[MN15] Ag1 F11 Fe1 Zr2 (space group No. 12): computed energy of the lowest unoccupied state relative to the highest occupied state = 6.018 eV, highest spin moment of any atom = 3.761 Bohr magnetons
[PBEsol] Cd3Hg2STe4 (space group R3m), In substituting for Hg (next to 4 Te), 1 in 8: computed energy of the lowest unoccupied state relative to the highest occupied state = 0.000 eV
[LDA] TlCr5S8 (space group C2/m), neutral Cr vacancy (site 1 of 3), 28-atom cell (remark: not the ground state): computed energy of the lowest unoccupied state relative to the highest occupied state = 0.000 eV
[HSE06] ordered ZnS₀.₇₅Te₀.₂₅ (space group No. 160), point defect Bi_Te (site 2 of 2), 1 in 6: computed energy of the lowest unoccupied state relative to the highest occupied state = 0.000 eV
[HISS] O14 P4 Sr1 V2 (space group No. 2): computed energy of the lowest unoccupied state relative to the highest occupied state = 4.613 eV, highest spin moment of any atom = 1.658 Bohr magnetons
[rVV10] ordered PbS₀.₇₅Se₀.₂₅ (space group No. 25), neutral point defect V_S (site 1 of 2), 32-atom cell: computed energy of the lowest unoccupied state relative to the highest occupied state = 0.000 eV
[r²SCAN0] Br4 Ca1 Li2 (space group No. 12), point defect Te_Br (3-fold site), 1 in 20: computed energy of the lowest unoccupied state relative to the highest occupied state = 2.804 eV, net spin magnetization integrated over the cell = 1 Bohr magnetons, highest spin moment of any atom = 0.603 Bohr magnetons
[PBEsol] dimagnesium tricarbide (space group No. 14), point defect F_C (2-fold site), 1 in 18: computed energy of the lowest unoccupied state relative to the highest occupied state = 0.168 eV
[DD-RSH-CAM] BaUO4 (space group Pbcm), neutral F interstitial, 24-atom cell: computed energy of the lowest unoccupied state relative to the highest occupied state = 3.963 eV, net spin magnetization integrated over the cell = 1 Bohr magnetons, highest spin moment of any atom = 0.821 Bohr magnetons
[BLYP+D3(BJ)] K2B2S7 (space group P-1), Ba substituting for K, 1 in 8: computed energy of the lowest unoccupied state relative to the highest occupied state = 0.516 eV
[HSE06] In2Al5P3Sb4 (space group Cm), neutral Sb vacancy (site 2 of 4), 42-atom cell: computed energy of the lowest unoccupied state relative to the highest occupied state = 0.000 eV
[optB88-vdW] pyrite-type palladium dinitride, point defect Sn_Pd, 1 in 16: computed energy of the lowest unoccupied state relative to the highest occupied state = 0.000 eV
[revM06] Sc2TiVO6 (space group R3), neutral Sc vacancy (site 2 of 2), 40-atom cell (remark: not the ground state): computed energy of the lowest unoccupied state relative to the highest occupied state = 1.849 eV, net spin magnetization integrated over the cell = 9 Bohr magnetons, highest spin moment of any atom = 2.472 Bohr magnetons
[vdW-DF3-opt1] ordered Sn₀.₃₁₂₅Ge₀.₁₂₅Si₀.₅₆₂₅ (space group No. 1), point defect Ga_Ge (next to 1 Ge, 1 Si and 2 Sn), 1 in 4: computed energy of the lowest unoccupied state relative to the highest occupied state = 0.000 eV
[r²SCAN50] Ge11Si5 (space group Cm), neutral Ge vacancy (site 8 of 11), 48-atom cell (remark: doubtful: the moment doesn't fit the electron count, so bands are partly filled on this k-mesh): computed energy of the lowest unoccupied state relative to the highest occupied state = 0.000 eV, net spin magnetization integrated over the cell = 1 Bohr magnetons, highest spin moment of any atom = 0.220 Bohr magnetons
[DD-RSH-CAM] tellurium(VI) oxide (space group No. 167), point defect Pd_Te, 1 in 8: computed energy of the lowest unoccupied state relative to the highest occupied state = 1.031 eV, net spin magnetization integrated over the cell = 2 Bohr magnetons, highest spin moment of any atom = 0.283 Bohr magnetons
[PBEsol] As5 In7 Sb2 (space group No. 8), neutral point defect V_Sb (site 1 of 2), 42-atom cell: computed energy of the lowest unoccupied state relative to the highest occupied state = 0.000 eV
[r2SCAN] ordered Si₀.₅Sn₀.₅ (space group No. 82), point defect Co_Si (next to 4 Si), 1 in 15: computed energy of the lowest unoccupied state relative to the highest occupied state = 0.000 eV
[HSE12] Mg3 Mo1 O6 (space group No. 146), point defect Au_Mg (site 2 of 3), 16.7% Au: computed energy of the lowest unoccupied state relative to the highest occupied state = 1.803 eV, net spin magnetization integrated over the cell = 1 Bohr magnetons, highest spin moment of any atom = 0.499 Bohr magnetons
[HSE06] Al1 Ba2 O6 Ru1 (space group No. 166), neutral point defect Ru_Al (site 1 of 2), 40-atom cell (remark: not the ground state): computed energy of the lowest unoccupied state relative to the highest occupied state = 0.000 eV, net spin magnetization integrated over the cell = 13 Bohr magnetons, highest spin moment of any atom = 2.053 Bohr magnetons
[HSE06] Cl4 Cs2 F2 Se1 (space group No. 139), neutral point defect Clᵢ, 36-atom cell: computed energy of the lowest unoccupied state relative to the highest occupied state = 0.000 eV, net spin magnetization integrated over the cell = 1 Bohr magnetons, highest spin moment of any atom = 0.526 Bohr magnetons
[HSE06] Al1 Ga2 In3 Sb6 (space group No. 3), point defect Ge_Ga, 1 in 4: computed energy of the lowest unoccupied state relative to the highest occupied state = 0.000 eV
[WC] Ge1 Si2 (space group No. 53), neutral point defect V_Si (next to 1 Ge and 3 Si), 24-atom cell (remark: doubtful): computed energy of the lowest unoccupied state relative to the highest occupied state = 0.000 eV
[HSE06] Ag2 Ge1 Hg1 Se2 Te2 (space group No. 5), point defect Ni_Ag, 1 in 8 (remark: doubtful: the cell isn't fully relaxed): computed energy of the lowest unoccupied state relative to the highest occupied state = 0.000 eV, net spin magnetization integrated over the cell = 1.5 Bohr magnetons, highest spin moment of any atom = 1.189 Bohr magnetons
[PBEsol0] ordered Sc₀.₇₅Ga₀.₂₅N (space group No. 47), point defect Si_N (site 4 of 5), 12.5% Si: computed energy of the lowest unoccupied state relative to the highest occupied state = 0.000 eV
[sX-LDA] Mn1 O6 Pb1 Po1 (space group No. 149), neutral point defect Pbᵢ, 27-atom cell: computed energy of the lowest unoccupied state relative to the highest occupied state = 0.204 eV, net spin magnetization integrated over the cell = 7 Bohr magnetons, highest spin moment of any atom = 3.751 Bohr magnetons
[N12] Th3P4-type Th₃Sb₄: computed energy of the lowest unoccupied state relative to the highest occupied state = 0.000 eV
[PBEsol] ordered CdSnP₁.₅Sb₀.₅ (space group No. 5): computed energy of the lowest unoccupied state relative to the highest occupied state = 0.060 eV
[PBEsol] cadmium tin diarsenide (space group No. 115), neutral point defect Cd_As, 32-atom cell: computed energy of the lowest unoccupied state relative to the highest occupied state = 0.000 eV
[optB88-vdW] AISe (space group No. 166), point defect Au_In, 1 in 7: computed energy of the lowest unoccupied state relative to the highest occupied state = 0.185 eV
[DD-PBE0] Ga2 Mg1 N4 Sn1 (space group No. 121), point defect In_Sn, 1 in 4: computed energy of the lowest unoccupied state relative to the highest occupied state = 0.000 eV, highest spin moment of any atom = 0.169 Bohr magnetons
[HISS] calcium titanium trioxide (space group No. 148), point defect F_O, 1 in 24: computed energy of the lowest unoccupied state relative to the highest occupied state = 3.180 eV, net spin magnetization integrated over the cell = 1 Bohr magnetons, highest spin moment of any atom = 0.749 Bohr magnetons